Simulation summary

compound & symmetry & theory & result & observed \\
\hline
TiNi2Al & Fm-3m & GGA-PBE & length of lattice vector a 5.896 angstrom; D_calc 6.231 g/cc; mean nearest-neighbor separation 2.553 angstrom & a = 5.87 Å (Cu2AlMn type (L21)), density = 6.38 g/cm³ (DO3) \\
orthorhombic TiNbMo2 & Imm2 & GGA-PBEsol & longest Ti bond length in the first coordination shell 3.156 angstrom & - \\